{"compound": "Ti4C3N", "space_group": "R-3m", "system": "(11-20) surface, 4.5 Å film", "method": "r²SCAN", "calculated energy gap [eV]": 0.00}
{"compound": "TiGe2O6", "space_group": "C222", "method": "r²SCAN", "remark": "doubtful", "average electron effective mass [m₀]": 2.20}
{"compound": "InGaAl2N4", "space_group": "P3m1", "system": "Zn substituting for Ga, 1 in 4", "method": "r²SCAN", "calculated widest band gap in the vicinity of the Fermi level [eV]": 1.771, "calculated energy gap between occupied and unoccupied states [eV]": 0.000}
{"compound": "GST (Ge2Sb2Te5)", "space_group": "Cm", "experiment": "Ge2Sb2Te5 (layered tetradymite-like, P-3m1): formation enthalpy = -96.16 kJ/mol, or -0.1107 eV/atom (298 K, silver-saturated, extrapolated from 455-505 K, EMF of galvanic cells)", "method": "PBEsol", "E_f [eV per atom]": -0.06}
{"compound": "CaCu5-type Ni5Y", "system": "Sr on the Y site (Sr_Y), site fraction 1/6", "method": "LDA", "remark": "doubtful", "net μ_spin per cell [μ_B]": 2.764}
{"compound": "Bi2SSe2", "space_group": "R-3m", "system": "sheet, 1 layer", "method": "HSE06@PBE", "CBM depth below vacuum [eV]": 4.80}
{"compound": "Hg6SeTe5", "space_group": "P3m1", "system": "neutral Hg monovacancy (V_Hg) (site 2 of 6), supercell size: 36 atoms", "method": "PBEsol", "average displacement of first-nearest-neighbor atoms away from the defect site [Å]": -0.306, "maximum change in position of a host atom [Å]": 0.318}
{"compound": "SnHfGe2O8", "space_group": "Cmm2", "method": "r²SCAN", "a [Å]": 6.488, "lattice parameter b [Å]": 6.527, "unit cell dimension c [Å]": 6.113}
{"compound": "titanium monosilicide (TiSi)", "space_group": "Cmmm", "system": "(010) face, 14.6-Å-thick slab", "method": "WC", "D(E) averaged from about 0.2 eV below to about 0.2 eV above EF [states/eV per atom]": 0.689}
{"compound": "monoclinic molybdenum ditelluride", "method": "LDA", "D(E) averaged from about 0.4 eV below to about 0.4 eV above EF [states/eV per atom]": 0.380}
{"compound": "CuCeSb2", "space_group": "P4/nmm", "system": "(100) face, 8.7-Å-thick slab", "method": "PET-OMat-S (machine-learned potential)", "surface energy σ [J/m2]": 0.77}
{"compound": "Ti2SnZrPb2Sr2O12", "space_group": "I4mm", "method": "WC", "remark": "doubtful: it includes the strain energy of another functional's geometry", "mixing enthalpy with respect to P4mm SrPbZrTiO6 and P4mm SrPbSnTiO6 [meV/atom]": -5.450}
{"compound": "4H-tin disulfide", "experiment": "SnS2 (P-3m1): formation enthalpy = -167 kJ/mol (298 K)", "method": "PBE+D3", "remark": "doubtful: it includes the strain energy of another functional's geometry", "E_f [eV per atom]": -0.40}
{"compound": "PtSnS4", "space_group": "C2/m", "system": "ultrathin sheet, layer count 2", "method": "vdW-DF", "ionization potential [eV]": 6.36}
{"compound": "ThSiO4", "space_group": "I41/amd", "system": "(110) surface, 7.6 Å film", "method": "r2SCAN+D3(BJ)-ATM", "surface energy σ [J/m2]": 1.38}
{"compound": "BiSn", "space_group": "I-4m2", "system": "(100) face, 18.6-Å-thick slab", "method": "PBE", "electron work function [eV]": 3.98}
{"compound": "ScAlAs2", "space_group": "R-3m", "system": "S substituting for As, 12.5% S", "method": "PBEsol", "remark": "doubtful", "D(E) averaged from about 0.4 eV below to about 0.4 eV above EF [states/eV per atom]": 0.275}
{"compound": "dhcp Al", "space_group": "P63/mmc", "system": "(0001) surface, 16.2 Å film", "experiment": "Al (fcc, Fm-3m): mean surface energy = 1.169 J/m² (polycrystal, ultrasonic measurement)", "method": "PBE+D3", "surface energy σ [J/m2]": 1.10}
{"compound": "gallium telluride (GaTe)", "space_group": "R3m", "system": "ultrathin sheet, layer count 2", "method": "SCAN", "remark": "doubtful", "CBM depth below vacuum [eV]": 4.01}
{"compound": "Al2NbTi3C2", "space_group": "P3m1", "system": "Ge on the C site (Ge_C) (next to 6 Ti), 12.5% Ge doping", "method": "PBE", "D(E) averaged from about 0.4 eV below to about 0.4 eV above EF [states/eV per atom]": 0.425}
{"compound": "Ni2CoFe3", "space_group": "P4/mmm", "system": "with +1% equibiaxial strain applied parallel to (001)", "method": "r²SCAN", "D(E) averaged from about 0.4 eV below to about 0.4 eV above EF [states/eV per atom]": 0.758, "spin polarization near EF [%]": -65.09, "highest spin magnetic moment among all atomic sites [μ_B]": 2.957}
{"compound": "ordered CdS0.5Te0.5", "space_group": "P3m1", "system": "(11-20) face, 4.3-Å-thick slab", "method": "LDA", "mean nearest-neighbour distance [Å]": 2.502, "slab thickness between the outermost nuclei [Å]": 3.065, "closest atom–atom distance [Å]": 2.427}
{"compound": "Pd", "space_group": "Fm-3m", "system": "(111) surface, 11.2 Å film", "experiment": "bulk Pd (Fm-3m): band gap = 0 eV (a metal, no gap)", "method": "PBEsol", "calculated energy gap [eV]": 0.00}
{"compound": "CdTeMoO6", "space_group": "P-421m", "system": "sheet, 1 layer", "method": "PBE", "ionization potential [eV]": 8.34}